Calculated properties

[DFT-PBEsol] isolated Mo adatom on one Al layer pseudomorphic with Ru(0001) (remark: not checked against measurements; functionals disagree on its spin; the added element's arrangement is assumed): hopping diffusion barrier in the easiest direction = 0.197 eV